Simulation summary

HfTi4N6 [Cmcm], dilute Br solute
functional: r2SCAN meta-GGA
solution energy of Br on the N site: 3.26 eV
enthalpy of solution of Br substituting for N at the solubility limit: 4.61 eV
change in supercell volume on replacing one nitrogen atom with bromine: 13.3 Å^3

Al1 N4 Ti3 [Pm-3m], Br at infinite dilution
functional: r2SCAN meta-GGA
solution energy of Br on the N site: 4.11 eV
enthalpy of solution of Br substituting for N at the solubility limit: 5.71 eV
change in supercell volume on replacing one nitrogen atom with bromine: 17.7 Å^3